Computed values

MACE-MPA-0 (machine-learned potential) gives Y₂RuMg in P4/mmm a shear modulus (Hill average) of 26.14 GPa, a Young's modulus (Hill average) of 64.67 GPa, an elastic constant C11 of 106.2 GPa, an elastic constant C12 of 28.27 GPa, an elastic constant C13 of 29.95 GPa and an elastic constant C33 of 35.60 GPa.